DFT results

polar Pca2₁ phase of Hf₀.₅Zr₀.₅O₂ with 3.12 cat.% Ba and 3.12 cat.% W, stress-free, one quasi-random Hf15Zr15BaWO64 cell, uniform polarization reversal through the tetragonal structure | r²SCAN+rVV10 (remark: the tetragonal structure is no minimum here, so the path may pass by others) | VTS per cation 34.33 Å³ | theoretical bandgap energy (at the transition state) 3.1 eV
polar Pca2₁ phase of Hf₀.₅Zr₀.₅O₂ with 3.12 cat.% Mg and 3.12 cat.% W, stress-free, one quasi-random Hf15Zr15MgWO64 cell, lowest unconstrained path found for polarization reversal in 32 formula units | r²SCAN+rVV10 | VTS per cation 33.29 Å³ | theoretical bandgap energy (at the transition state) 3.2 eV